[r2SCAN] Ba2La2Si3Ge [Cm, No. 8]: density = 4.992 g/cm3, avg. NN distance r_NN = 2.886 Å, lattice constant a = 14.89 Å, lattice constant b = 4.672 Å, unit cell dimension c = 6.781 Å, lattice angle β of the conventional cell = 90.26 deg
[HSE06] pyrite-type PbO2 [Pa-3], Sc substituting for Pb, 1 in 8: calculated widest band gap in the vicinity of the Fermi level = 0.283 eV, calculated energy separation between the highest filled and lowest empty states = 0.000 eV, total magnetization of the cell = 1 μB, largest on-site spin moment = 0.145 μB; vs expt.: undoped PbO2 (β, P42/mnm): optical gap 1.7 eV
[HSE06] In4GaAs3Sb2(010) surface [Cm, No. 8], slab thickness = 6.6 Å (remark: doubtful: it includes the strain energy of another functional's geometry): surface energy γ = 0.50 J/m²
[HSE06] CsFeMo2O8 [P-3, No. 147], neutral Fe_Mo defect, 36-atom supercell, referenced to the pure elements (remark: not the ground state; doubtful: it includes the strain energy of another functional's geometry): defect formation enthalpy ΔH_f = 6.50 eV
[rVV10] IrNi2 [I4/mmm], (001) surface, 20.6 Å film: N(E) within ~0.2 eV of E_F = 1.729 states/eV per atom
[r2SCAN] La2CuSi [R3m, No. 160], neutral Si_i defect, 32 atoms/cell: maximum host-atom displacement = 0.698 Å
[PBEsol] Ba4SrSn3O12 [Im-3m, No. 229], neutral Sr_Ba defect, 40-atom supercell, referenced to the pure elements: defect formation enthalpy ΔH_f = 0.42 eV
[WC] Au3Cu(311) surface [Pm-3m, No. 221], slab thickness = 7.2 Å: work function Φ = 4.82 eV
[r2SCAN] K2C4N4IBr [C2/m, No. 12]: modulus of rigidity (Hill average) = 4.09 GPa, VRH Young's modulus = 11.12 GPa, Poisson's ratio (Hill) = 0.358, longitudinal wave speed c_L in a polycrystal = 2.888 km/s, polycrystalline shear wave velocity = 1.359 km/s, Debye temperature from elastic wave velocities = 157.3 K
[vdW-DF-cx] Ti3Cu4Si2 [P-62m]: N(E) within ~0.4 eV of E_F = 0.514 states/eV per atom
[PBEsol+DMFT] dittmarite-type KH2MnPO5(100) surface, slab thickness = 11.3 Å (remark: not the ground state): maximum dynamically screened moment of a d shell in the paramagnetic state = 4.863 μB, maximum equal-time d-shell moment = 4.876 μB
[HSE06] Rb2NaIrCl6 [I4/m, No. 87]: calculated widest band gap in the vicinity of the Fermi level = 3.273 eV, calculated energy separation between the highest filled and lowest empty states = 3.273 eV
[RS-DDH] Lu4Zr3O12 [P-1, No. 2], Hf_Zr defect (site 2 of 2), 1 of 6 replaced: calculated widest band gap in the vicinity of the Fermi level = 6.505 eV, calculated energy separation between the highest filled and lowest empty states = 6.505 eV
[PBEsol] BeCuGaSe3 [Cm, No. 8]: mean atomic volume = 20.0 A^3/atom
[r2SCAN] Gd2BiO2 [I4/mmm]: net spin moment = 2.80 μ_B/atom
[r2SCAN] Ru2O5 [C2/c, No. 15], P_O defect (site 2 of 3), 1 of 20 replaced: N(E) within ~0.4 eV of E_F = 0.609 states/eV per atom
[r2SCAN] Ba2Mg4Sn3Ge [P-4m2, No. 115], neutral Sn_i defect, 30-atom supercell, referenced to the pure elements (remark: doubtful): defect formation enthalpy ΔH_f = 1.82 eV
[r2SCAN] Mn5Si3-type pentatitanium trisilicide: lattice constant a = 7.450 Å, unit cell dimension c = 5.112 Å; vs expt.: a = 7.465, c = 5.162 Å (Mn5Si3 type (D8_8), exact alloy composition not known)
[LDA] Mg2Pt3Al(010) surface [Cmmm, No. 65], slab thickness = 18.5 Å: work function Φ = 4.55 eV
[AM05] BaMg2P2 [I4/mmm, No. 139], neutral Mg_P defect, 45 atoms/cell: calculated widest band gap in the vicinity of the Fermi level = 0.659 eV, calculated energy separation between the highest filled and lowest empty states = 0.000 eV
[r2SCAN+rVV10] BaSr3Cu2As2O2 [Pm, No. 6]: mean atomic volume = 21.7 A^3/atom
[rev-vdW-DF2] YTa15Se8 [I4mm, No. 107]: N(E) within ~0.4 eV of E_F = 0.572 states/eV per atom
[LDA] FeCo5Al4, (110) film, t ≈ 8 Å, outermost Al atoms replaced with Ga: net spin moment = 0.48 μ_B/atom
[r2SCAN] HfZr2Au2NiAl3 [Amm2]: N(E) within ~0.4 eV of E_F = 0.410 states/eV per atom
[DD-RSH-CAM] NaAu3TiTe4 [P-43m, No. 215], Se_Te defect, 1 of 16 replaced: calculated widest band gap in the vicinity of the Fermi level = 1.567 eV, calculated energy separation between the highest filled and lowest empty states = 1.567 eV
[r2SCAN] barium metasilicate [R-3m, No. 166]: CBM effective mass = 0.42 m0
[BEEF-vdW] Y3Co [Pnma], (001) surface, 9.3 Å film (remark: doubtful: it includes the strain energy of another functional's geometry): surface energy γ = 1.19 J/m²
[PET-MAD-S 1.6 (machine-learned potential)] Hf2Pt3Pd [P4mm, No. 99]: heat of formation = -1.06 eV per atom
[HSE06] MgMnAu2(110) surface [Fm-3m, No. 225], slab thickness = 6.8 Å (remark: doubtful): spin polarization near E_F = -38.50 %
[r2SCAN] Sr6N2OF3 [C2/m, No. 12]: N(E) within ~0.4 eV of E_F = 0.251 states/eV per atom
[r2SCAN] Rh5Ni [P4/mmm, No. 123]: heat of formation = 0.03 eV per atom
[HSE06] BaFe2H6, (10-11) film, ~9 Å thick, indexed on the ordered crystal's axes, outermost H replaced by Cl (remark: doubtful: the cells may differ in a second way, such as a distortion that only some of them made, so their differences needn't come from the stated change): N(E) within ~0.2 eV of E_F = 0.091 states/eV per atom, spin polarization near E_F = -5.86 %, largest on-site spin moment = 2.723 μB